Calculated properties

| crystal | symmetry | case | method | remark | substitution energy E_sub [eV] |
|---|---|---|---|---|---|
| I3 In1 Sn1 | Cmcm | Se atom occupying an I lattice site (site 2 of 2), site fraction 1/18 | r²SCAN | doubtful: it includes the strain energy of another functional's geometry | 0.8 |